Calculated properties

[SOGGA] triclinic NaSO4 [No. 2]: calculated minimum direct band gap = 4.307 eV
[DFT (r2SCAN)] cubic Cs2PoAt6 [No. 225]: calculated minimum direct band gap = 1.474 eV
[DFT-PBEsol] orthorhombic magnesium orthogermanate [No. 55] (remark: doubtful: this method may have relaxed the cell to another structure than the given one): calculated minimum direct band gap = 3.323 eV [expt.: Mg2GeO4 (spinel, Fd-3m): optical gap 5.1 eV (film, spectroscopic ellipsometry)]
[sX-LDA] triclinic Bi3Sb3S4Te5 [No. 1], two-dimensional crystal, 2 monolayers: calculated minimum direct band gap = 0.630 eV
[HISS+SOC] K2CaBr4, (100) film, about 12 Å thick (on the ordered crystal's own axes), with I for the outermost Br: calculated minimum direct band gap = 5.149 eV
[HSE12s] orthorhombic ordered In0.5Al0.5N(100) [No. 33], film thickness 8.6 Å: calculated minimum direct band gap = 2.335 eV [expt.: In0.5Al0.5N (alloy, wurtzite, P63mc): optical gap 2.56 eV (film, sputtered on sapphire, degenerate n-type 10^20-10^21 cm-3, Burstein-Moss shifted)]
[hybrid DFT (HSE06)] Rb2LiRhH6 [P-3m1]: calculated minimum direct band gap = 4.654 eV
[HSE12s] tetragonal strontium calcium antimonide SrCaSb(100) [No. 139], film thickness 4.8 Å: calculated minimum direct band gap = 0.656 eV